Computed values

- O1 S3 Zr2 (Pmc2_1, orthorhombic): r2SCAN+D3(BJ)-ATM (remark: doubtful: the cell and its end members may not have kept one structure) ΔE_mix vs. Pnma ZrO2 and Pnma ZrS2 47.62 meV/atom